Task: estimate the ωB97M-V//ωB97X-D3(BJ) result for gaseous WH2F⁺ (triplet, cation of: fluorodihydridotungsten) (remark: the singlet is spin-contaminated, so the true gap is probably about twice this).
Answer: singlet–triplet electronic energy gap (E_S − E_T) 0.35 eV